| formula | space group | theory | remark | formation energy [eV per atom] |
|---|---|---|---|---|
| InAl4P4As | R3m | AM05 | doubtful: it includes the strain energy of another functional's geometry | -0.4 |